crystal & case & theory & remark & quadrupole coupling C_Q of ¹⁷O [MHz] & field-gradient asymmetry η \\
\hline
amorphous InGaZnO4 (cooled at 3 K/ps) & O atom (bonded to 1 In and 2 Ga at 1.83 to 2.16 Å) (the lower in coupling of 2 such), defect-free, quenched sample 1 & r²SCAN & such values missed their lab check; a learned potential made the glass & 4.13 & 0.81 \\